Computed values

Formula; Functional; Remark; Density of states N(E) averaged over approximately EF ± 0.4 eV [states/eV per atom]
rock-salt tantalum monocarbide; r2SCAN meta-GGA; doubtful; 0.302